Computed values

an isolated system of one neutral cesium atom and one neutral lanthanum atom (lowest state identified, spin-unrestricted SCF) was studied in scalar-relativistic r2SCAN, where its Nα − Nβ at R = 3 Å equals 4. an isolated pair of neutral K and Fe atoms (lowest electronic state found, spin-unrestricted) was studied in scalar-relativistic ωB97M-V (remark: unlike r2SCAN's), where its Nα − Nβ at R = 1.6 Å equals 3. an isolated system of one neutral hydrogen atom and one neutral rhodium atom (lowest state identified, spin-unrestricted SCF) was studied in scalar-relativistic r2SCAN, where its Nα − Nβ at R = 0.05 Å equals 0.00, its Nα − Nβ at R = 0.07 Å equals 0.00, its Nα − Nβ at R = 0.1 Å equals 0.00, its Nα − Nβ at R = 0.125 Å equals 0.00, its Nα − Nβ at R = 0.15 Å equals 0.00 and its Nα − Nβ at R = 0.2 Å equals 0.00. an isolated pair of neutral Si and Mn atoms (lowest electronic state found, spin-unrestricted) was studied in scalar-relativistic r2SCAN, where its Nα − Nβ at R = 1 Å equals 3, its Nα − Nβ at R = 1.3 Å equals 3, its Nα − Nβ at R = 1.4 Å equals 3 and its Nα − Nβ at R = 1.5 Å equals 3. an isolated system of one neutral fluorine atom and one neutral potassium atom (lowest state identified, spin-unrestricted SCF) was studied in scalar-relativistic PBE0 (remark: unlike r2SCAN's), where its Nα − Nβ at R = 0.125 Å equals 2, its Nα − Nβ at R = 0.15 Å equals 2, its Nα − Nβ at R = 0.2 Å equals 2, its Nα − Nβ at R = 0.25 Å equals 2, its Nα − Nβ at R = 0.3 Å equals 2 and its Nα − Nβ at R = 0.35 Å equals 2. an isolated system of one neutral lithium atom and one neutral iridium atom (lowest state identified, spin-unrestricted SCF) was studied in scalar-relativistic MP2 (remark: unlike r2SCAN's), where its Nα − Nβ at R = 1.3 Å equals 0.00. an isolated system of one neutral sodium atom and one neutral cesium atom (lowest state identified, spin-unrestricted SCF) was studied in scalar-relativistic ωB97M-V (remark: unlike r2SCAN's), where its Nα − Nβ at R = 0.6 Å equals 0.00. Within scalar-relativistic r2SCAN, an isolated pair of neutral Ti and Hg atoms (lowest electronic state found, spin-unrestricted) is found to have a Nα − Nβ at R = 2.2 Å of 4, a Nα − Nβ at R = 2.4 Å of 4 and a Nα − Nβ at R = 2.6 Å of 4.